Calculated properties

HSE06 run on cesium rubidium magnesium arsenide (CsRb2Mg12As9) (space group Cmmm, No. 65) finished: average nearest-neighbor distance around Rb (CN = 20) = 4.167 Å